GdCuGaGe24Si32P5 (space group P1) | r²SCAN | K0 81 GPa
BiScO4 (space group P2/c, No. 13) | r2SCAN+rVV10 | K0 153 GPa
Lu3HfV4O12 (space group P21/m) | r²SCAN | K0 199 GPa
Nb2Ge (space group Pnnm, No. 58) | r²SCAN | K0 182 GPa
Co2GaGeSb (space group P3m1, No. 156) | r²SCAN | K0 133 GPa
LuZnBe(PO4)F4 (space group Pmma, No. 51) | r²SCAN | K0 124 GPa
La2SnO (space group P4/nmm, No. 129) | r2SCAN+rVV10 | K0 71 GPa
ε-TiO | r²SCAN | K0 234 GPa
LiCu5As2Se8 (space group P-4, No. 81) | r²SCAN | K0 59 GPa
PdPtCu (space group P3m1, No. 156) | r²SCAN | K0 207 GPa
V3Cu4 (space group Fmmm, No. 69) | GGA-PBEsol | K0 180 GPa
RbPrF4 (space group Pnma, No. 62) | r2SCAN+rVV10 | K0 67 GPa
LiTlBa2Mg4W2O8(PO4)4 (space group R3, No. 146) | r²SCAN | K0 59 GPa
CaY2Al6 (space group I41/amd, No. 141) | r²SCAN | K0 77 GPa
NaW2O4F5 (space group P1, No. 1) | r2SCAN+rVV10 | K0 23 GPa
PrPd2Ga2 (space group P4/nmm, No. 129) | r²SCAN | K0 112 GPa